surface dissociation step AlHI* + * → AlI* + H* on Al/Rh-terminated RhAl(110) by harmonic transition-state theory on optB88-vdW//rev-vdW-DF2 (remark: the same calculation in rev-vdW-DF2 missed its lab check on barriers; a bond is so stretched that an adsorbate may be little more than its pieces) -> log10 k_f(200 °C) in s⁻¹ 13.0, log10 k_f(300 °C) in s⁻¹ 13.0, log10 k_f(400 °C) in s⁻¹ 13.0
loss of one Cl atom from adsorbed SiCl3 to the Ru(0001) surface, leaving SiCl2* and Cl* by harmonic transition-state theory on rev-vdW-DF2 (remark: this method missed its lab check on barriers) -> log10 k_f(200 °C) in s⁻¹ 11.6, log10 k_f(300 °C) in s⁻¹ 11.9, log10 k_f(400 °C) in s⁻¹ 12.0, log10(k_rev/s⁻¹) at 300 °C, per site at unit coverages 4.4
reaction Rh(MeCp)(chd)* → Rh(chd)* + (MeCp)* on Rh(111), chd: 1,3-cyclohexadiene by harmonic transition-state theory on optB88-vdW//rev-vdW-DF2 (remark: the same calculation in rev-vdW-DF2 missed its lab check on barriers; the path may rise further; only an estimate, as no saddle converged) -> log10 k_f(200 °C) in s⁻¹ 8.5, log10 k_f(300 °C) in s⁻¹ 9.1, log10 k_f(400 °C) in s⁻¹ 9.6, log10(k_rev/s⁻¹) at 300 °C, per site at unit coverages -8.8, log10 of the probability of reaction per surface impingement from the gas at 300 °C 0.0
decomposition of adsorbed MoO2 to adsorbed MoO and adsorbed O on silicon-terminated tetragonal MoSi2(112) with 12.1 preadsorbed oxygen atoms per square nanometer, 1.24 nm² surface supercell by harmonic transition-state theory on rev-vdW-DF2 (remark: this method missed its lab check on clean surfaces' barriers; the surface itself rearranges; the layer rearranges into a higher form than its reference, and a lower one may exist; the layer has a lower arrangement that the search missed; may include a further rebuilding of the surface) -> log10 k_f(200 °C) in s⁻¹ 0.7, log10 k_f(300 °C) in s⁻¹ 2.8, log10 k_f(400 °C) in s⁻¹ 4.3
elementary step c-(CH(O)CHCHCHCHCH)* → C6H6* + O* over Mo(110) by harmonic transition-state theory on r²SCAN+rVV10//rev-vdW-DF2 (remark: the same calculation in rev-vdW-DF2 missed its lab check on barriers) -> log10 k_f(200 °C) in s⁻¹ 11.4, log10 k_f(300 °C) in s⁻¹ 11.7, log10 k_f(400 °C) in s⁻¹ 11.9, log10(k_rev/s⁻¹) at 300 °C, per site at unit coverages -6.3
reaction Si3H8* → SiH3SiH2SiH2* + H* on Si-terminated ZrSi2(021) (axes c < a < b) by harmonic transition-state theory on optB88-vdW//rev-vdW-DF2 (remark: the same calculation in rev-vdW-DF2 missed its lab check on barriers; a pose with a barely broken bond is lower) -> log10 k_f(200 °C) in s⁻¹ 10.8, log10 k_f(300 °C) in s⁻¹ 11.1, log10 k_f(400 °C) in s⁻¹ 11.4
reaction Ti(CH3CH(CH3)O)3(NH)* → Ti(CH3CH(CH3)O)2(NH)* + CH3CH(CH3)O* on N/Ti-terminated TiN(100) by harmonic transition-state theory on rev-vdW-DF2 (remark: this method missed its lab check on barriers) -> log10 k_f(200 °C) in s⁻¹ -1.2, log10 k_f(300 °C) in s⁻¹ 1.2, log10 k_f(400 °C) in s⁻¹ 3.0, log10(k_rev/s⁻¹) at 300 °C, per site at unit coverages 7.5
CH3C(O)2CHC(CH3)O* → acac* + O* on the Ni(111) surface, acac: acetylacetonate by harmonic transition-state theory on RPBE//rev-vdW-DF2 -> log10 k_f(200 °C) in s⁻¹ 12.0, log10 k_f(300 °C) in s⁻¹ 12.2, log10 k_f(400 °C) in s⁻¹ 12.4, log10(k_rev/s⁻¹) at 300 °C, per site at unit coverages 3.5
the reaction CH2CHCH* → CHCHCH* + H* on Si-terminated tetragonal WSi2(112) by harmonic transition-state theory on RPBE//rev-vdW-DF2 -> log10 k_f(200 °C) in s⁻¹ -1.8, log10 k_f(300 °C) in s⁻¹ 0.9, log10 k_f(400 °C) in s⁻¹ 2.7, log10(k_rev/s⁻¹) at 300 °C, per site at unit coverages 0.5
surface reaction MoO(OH)Br2(ads) → MoO2Br2(ads) + H(ads) on the Mo/N-terminated (001) plane of β-Mo2N by harmonic transition-state theory on rev-vdW-DF2 (remark: this method missed its lab check on barriers) -> log10 k_f(200 °C) in s⁻¹ 4.4, log10 k_f(300 °C) in s⁻¹ 5.8, log10 k_f(400 °C) in s⁻¹ 6.8, log10(k_rev/s⁻¹) at 300 °C, per site at unit coverages -2.4
formation of Ir(CH3C(O)CC(CH3)O)(acac)* and H* from Ir(acac)2* on Ir(211), acac: acetylacetonate by harmonic transition-state theory on r²SCAN+rVV10//rev-vdW-DF2 (remark: the same calculation in rev-vdW-DF2 missed its lab check on barriers) -> log10 k_f(200 °C) in s⁻¹ 7.5, log10 k_f(300 °C) in s⁻¹ 8.6, log10 k_f(400 °C) in s⁻¹ 9.3, log10(k_rev/s⁻¹) at 300 °C, per site at unit coverages 1.0
N,N'-dimethylacetamidinate (Me-amd) dissociation Al(Me-amd)(C2H5)2* → Al(C2H5)2* + Me-amd* on Al/Co-terminated CoAl(110), Me-amd: N,N'-dimethylacetamidinate by harmonic transition-state theory on RPBE//rev-vdW-DF2 (remark: the reactant is unbound in this method, so this means little) -> log10 k_f(200 °C) in s⁻¹ 13.0, log10 k_f(300 °C) in s⁻¹ 13.1, log10 k_f(400 °C) in s⁻¹ 13.1
the reaction Si2H6* + Cl* → SiH3SiH2* + HCl* on Si-terminated NbSi2(10-12) by harmonic transition-state theory on RPBE//rev-vdW-DF2 -> log10 of the forward rate constant in site⁻¹ s⁻¹ at 200 °C and unit coverages -0.5, log10 of the forward rate constant in site⁻¹ s⁻¹ at 300 °C and unit coverages 2.0, log10 of the forward rate constant in site⁻¹ s⁻¹ at 400 °C and unit coverages 3.7, log10(k_rev/s⁻¹) at 300 °C, per site at unit coverages 6.1
decomposition of adsorbed COH to adsorbed OH and adsorbed atomic carbon on Al-terminated Al3Ta(110) by harmonic transition-state theory on optB88-vdW//rev-vdW-DF2 (remark: the same calculation in rev-vdW-DF2 missed its lab check on barriers) -> log10 k_f(200 °C) in s⁻¹ 9.1, log10 k_f(300 °C) in s⁻¹ 9.7, log10 k_f(400 °C) in s⁻¹ 10.2
Ir(CH2CHCH2)3* -> Ir(CH2CHCH2)2(CH2CCH2)* + H* on IrSi(011) with Si termination, in the b < a < c setting by harmonic transition-state theory on optB88-vdW//rev-vdW-DF2 (remark: the same calculation in rev-vdW-DF2 missed its lab check on barriers) -> log10 k_f(200 °C) in s⁻¹ -0.1, log10 k_f(300 °C) in s⁻¹ 2.4, log10 k_f(400 °C) in s⁻¹ 4.1, log10(k_rev/s⁻¹) at 300 °C, per site at unit coverages -5.0, log10 of the probability of reaction per surface impingement from the gas at 300 °C 0.0
splitting of Al(CH3)2Cl2* into Al(CH3)Cl2* + CH3* on the mixed aluminum/nickel-terminated NiAl(110) surface by harmonic transition-state theory on optB88-vdW//rev-vdW-DF2 (remark: the same calculation in rev-vdW-DF2 missed its lab check on barriers; an earlier saddle may be higher; only an estimate, as no saddle converged) -> log10 k_f(200 °C) in s⁻¹ 1.4, log10 k_f(300 °C) in s⁻¹ 3.2, log10 k_f(400 °C) in s⁻¹ 4.5, log10(k_rev/s⁻¹) at 300 °C, per site at unit coverages 3.1